Simulation summary

a (110)-oriented cubic Co1 P3 surface (Im-3) (without spin polarization) was studied in r²SCAN, where its surface energy γ equals 1.7 J/m2.
Within r²SCAN, a (211)-oriented tetragonal Ag9 Sr1 Zn2 surface (I41/amd) is found to have a surface energy γ of 0.9 J/m2.
a (110)-oriented tetragonal In2 S2 Te1 surface (I41md) was studied in r2SCAN+rVV10, where its surface energy γ equals 0.5 J/m2.
Within PBEsol, a (11-21)-oriented hexagonal Sc3 Si5 surface (P-62m) is found to have a surface energy γ of 1.3 J/m2.
Within r2SCAN+rVV10, a (100)-oriented cubic As1 Zr1 surface (Fm-3m) is found to have a surface energy γ of 0.9 J/m2.
a (21-30)-oriented hexagonal Ce1 Ga3 Pd2 surface (P6/mmm) was studied in r²SCAN, where its surface energy γ equals 1.2 J/m2.
a (111)-oriented monoclinic Al14 Ca13 surface (C2/m) was studied in r²SCAN, where its surface energy γ equals 0.8 J/m2.
Within r2SCAN+rVV10, a (11-20)-oriented rhombohedral Ge3 Sb1 Te5 Tl1 surface (R3m) is found to have a surface energy γ of 0.4 J/m2.
a (001)-oriented monoclinic Co1 Ge1 Sc2 Si1 surface (C2/m) was studied in r²SCAN, where its surface energy γ equals 1.3 J/m2.
Within r²SCAN, a (101)-oriented tetragonal Ir2 Nd1 Zn9 surface (I41/amd) is found to have a surface energy γ of 1.3 J/m2.
The (111) surface of Mg2Cu (Fddd) was studied in r²SCAN, where its surface energy γ equals 1.1 J/m2.
a (102)-oriented chalcopyrite ZnSnAs2 surface was studied in r2SCAN+rVV10, where its surface energy γ equals 0.8 J/m2.
The (130) surface of Sb2TeS5 (Cmcm) was studied in r2SCAN+D4 (remark: perhaps lowered by a distortion), where its surface energy γ equals 0.1 J/m2.
Within r²SCAN, a (11-1)-oriented monoclinic Al18 Mn8 Ni9 W1 surface (C2/m) is found to have a surface energy γ of 1.6 J/m2.
Within r²SCAN, a (311)-oriented cubic Ag1 Ga5 O8 surface (F-43m) is found to have a surface energy γ of 0.8 J/m2.
Within r2SCAN+rVV10, the (310) surface of Ag3Sn2Te4 (C2/c) (remark: perhaps lowered by a distortion) is found to have a surface energy γ of 0.4 J/m2.
Within r2SCAN+rVV10, the (101) surface of Zn2GeSiP4 (I-4) is found to have a surface energy γ of 1.1 J/m2.
Within r²SCAN, a (100)-oriented γ-Sr3WO6 surface is found to have a surface energy γ of 1.0 J/m2.
a (11-1)-oriented triclinic Ba8 O32 Sr7 Tc1 surface (P1) was studied in r²SCAN (remark: perhaps lowered by a distortion), where its surface energy γ equals 0.3 J/m2.
a (10-10)-oriented hexagonal Ca5 Ir3 O12 surface (P-62m) was studied in r²SCAN, where its surface energy γ equals 1.0 J/m2.
Within r²SCAN, a (010)-oriented orthorhombic Fe7 Ni5 surface (Cmmm) is found to have a surface energy γ of 2.5 J/m2.
Within r2SCAN+U+rVV10, a (001)-oriented monoclinic As1 Cu2 O7 V1 surface (Cc) (remark: may be polar) is found to have a surface energy γ of 0.8 J/m2.
The (22-1) surface of TaSi15B8P8 (C2) was studied in r²SCAN (remark: may be polar), where its surface energy γ equals 1.7 J/m2.
Within r²SCAN, a (211)-oriented cubic Nb6 Pd1 Ru1 surface (Pm-3) is found to have a surface energy γ of 2.6 J/m2.